First-principles data

When the reaction [C4H4S]* + Ru(tmm)(CO)3 → [C4H4S]Ru(tmm)(CO)2* + CO (Ru(tmm)(CO)3 = tricarbonyl(trimethylenemethane)ruthenium) at a full inhibitor layer of thiophene (bound by thiophene → C4H4S*; 2.5 per nm²), less one molecule per cell, on bare Ru(0001) (1.57 nm² cell, gas at 10 Pa) is calculated with transition-state theory on rev-vdW-DF2//r²SCAN+rVV10 (remark: not checked against measurements; from a constrained structure, not a true saddle; other bonds change too; the top may be a constrained point on the way into the layer; with estimated vibrations), the lg(r_net / s⁻¹) per site, competing pathways excluded, T = 150 °C is -0.4, the lg(r_net / s⁻¹) per site, competing pathways excluded, T = 250 °C is -0.6 and the lg(r_net / s⁻¹) per site, competing pathways excluded, T = 350 °C is -0.8. When the reaction O-H* + MoO2Cl2 → O-MoO2Cl* + HCl at a full inhibitor layer of hexafluoroacetylacetone (enol) (bound by Hhfac + OH* → C5HO2F6* + H2O; 2.7 per nm²) on amorphous Al2O3 surface bearing 7.2 OH groups per nm² (A = 1.11 nm², P = 10 Pa) is calculated with transition-state theory on r²SCAN+rVV10 (remark: not checked against measurements; one patch of a glass that a learned potential made; the slab has a lower form; with estimated vibrations), the lg(r_net / s⁻¹) per site, competing pathways excluded, T = 250 °C is -7.5, the lg(r_net / s⁻¹) per site, competing pathways excluded, T = 400 °C is -6.1 and the lg(r_net / s⁻¹) per site, competing pathways excluded, T = 550 °C is -5.1. When the reaction O-H* + MoO2Br2 → O-MoO2Br* + HBr at a full inhibitor layer of acetic acid (bound by AcOH + OH* → C2H3O2* + H2O; 3.4 per nm²) on amorphous SiO2 surface bearing 4.1 OH groups per nm² (A = 1.45 nm², P = 10 Pa) is calculated with transition-state theory on optB88-vdW//r²SCAN+rVV10 (remark: not checked against measurements; one patch of a glass that a learned potential made; the slab has a lower form; with estimated vibrations), the lg(r_net / s⁻¹) per site, competing pathways excluded, T = 250 °C is -6.7, the lg(r_net / s⁻¹) per site, competing pathways excluded, T = 400 °C is -5.4 and the lg(r_net / s⁻¹) per site, competing pathways excluded, T = 550 °C is -4.6. We ran transition-state theory on ωB97M-V//r²SCAN+rVV10 on the reaction Mo(CO)6 → MoC6O6(NH2)* (in which the surface's Si-N bond parts, with what it took from the surface in brackets) at a full inhibitor layer of hexafluoroacetylacetone (enol) (bound by Hhfac + NH2* → C5HO2F6* + NH3; 1.7 per nm²), less one molecule per cell, on amorphous Si3N4 surface with 4.3 NH2 nm⁻² and 4.3 NH nm⁻² (A = 1.16 nm², P = 10 Pa) (remark: not checked against measurements; its edge-sharing tetrahedra may be unusually reactive; one patch of a glass that a learned potential made; the slab has a lower form; with estimated vibrations) and found that its lg(r_net / s⁻¹) per site, competing pathways excluded, T = 150 °C is -13.7, its lg(r_net / s⁻¹) per site, competing pathways excluded, T = 250 °C is -11.5 and its lg(r_net / s⁻¹) per site, competing pathways excluded, T = 350 °C is -10.3. When the reaction HfCp(NMe2)3 → Hf(C5H5)(NMe2)2* + NMe2* (HfCp(NMe2)3 = (cyclopentadienyl)tris(dimethylamido)hafnium) at a full inhibitor layer of benzotriazole (bound by benzotriazole → C6H5N3*; 2.0 per nm²) on W (110), bare (A = 1.48 nm², P = 10 Pa) is calculated with transition-state theory on optB88-vdW//r²SCAN+rVV10 (remark: not checked against measurements; an unconfirmed saddle; the product can fall back, so it assumes a further step that takes 1 s; with estimated vibrations), the lg(r_net / s⁻¹) per site, competing pathways excluded, T = 150 °C is -24.6, the lg(r_net / s⁻¹) per site, competing pathways excluded, T = 250 °C is -23.5 and the lg(r_net / s⁻¹) per site, competing pathways excluded, T = 350 °C is -22.9.